DFT results

IrNi<sub>3</sub>SiGe in No. 187 by DFT-PBEsol -> formation energy -0.34 eV/atom
Zr<sub>2</sub>Pt<sub>2</sub>Te<sub>3</sub>Se<sub>5</sub> in No. 6, -0.8% uniaxial strain along [010] by r²SCAN+rVV10 -> lattice constant a 6.683 Å, lattice constant b 3.822 Å, lattice constant c 12.02 Å, density 7.307 g/cm³, mean distance to the nearest neighbour 2.656 Å, shortest distance from Pt to its first shell of neighbours 2.567 Å
Ca<sub>3</sub>In<sub>2</sub>O<sub>6</sub> in No. 139 by DFT (LDA) (remark: doubtful: it includes the strain energy of another functional's geometry) -> formation energy -2.44 eV/atom
Nb<sub>2</sub>S<sub>5</sub> in No. 12 by DFT-PBEsol -> formation energy -0.68 eV/atom
CO2 in P6222 by DFT-PBEsol (remark: doubtful) -> hole mass (harmonic mean over directions) 1.742 m_e
TaPt in Pm-3m by DFT-PBEsol (remark: without LO-TO splitting) -> highest zone-center phonon 35 cm-1
MgPb3SnS5 in R3m by MACE-MPA-0 (machine-learned potential) (remark: without LO-TO splitting) -> highest zone-center phonon 277 cm-1
Ba2Au3Pb4As in P-4m2, on the lattice of Ba2Au3Sn4As by DFT (r2SCAN) -> mean distance to the nearest neighbour 2.928 Å, mean distance from the Pb site to its first shell of neighbours 2.814 Å
OsTlBr<sub>6</sub> in No. 166 by optB88-vdW -> magnetic moment 0.00 μB/atom
BePb<sub>3</sub>S<sub>3</sub>Se in No. 47 by TASK -> density of states within about 0.2 eV of the Fermi level 0.059 states/eV per atom
BaNiO3 in P63mc by hybrid DFT (HSE06) -> computed band gap 3.15 eV
WRu<sub>5</sub>Si<sub>4</sub> in No. 123 by DFT-PBEsol -> elastic constant C44 92.54 GPa, Poisson's ratio (Hill average) 0.313, longitudinal speed of sound in a polycrystal 6.599 km/s, transverse speed of sound in a polycrystal 3.443 km/s, elastic Debye temperature 491.3 K